First-principles data

monoclinic KO$_{12}$P$_4$Y (C2/c, No. 15), at 300 kelvin by r²SCAN => wavenumber below which modes carry 50% of the heat in a polycrystal with 100 nm grains 73 1/cm, wavenumber below which modes carry 90% of the heat in a polycrystal with 100 nm grains 474 1/cm